- Al at a Hf site in the (011) twin boundary of the monoclinic HfO2 polymorph, solute on the Hf sublattice 3.0 Å from the boundary plane, charge state -1, coverage one atom per 1.13 nm²: r²SCAN (remark: not checked against measurements; no finite-size charge correction; the two grains differ in potential) impurity segregation energy with respect to a substitutional lattice site in bulk HfO2 (negative if bound) -0.83 eV